Computed values

At the MACE-MPA-0 (machine-learned potential) level, MgPt5 (space group Cmmm) (remark: without LO-TO splitting) shows an ω_max(Γ) of 267 cm⁻¹.